Calculated properties

* tetragonal AlPt$_{2}$Mg [P4/mmm]: DFT (PBEsol) enthalpy of formation -0.96 eV per atom
* orthorhombic Ni$_{3}$RuCu$_{3}$Mo [Pmm2]: DFT (PBEsol) enthalpy of formation 0.19 eV per atom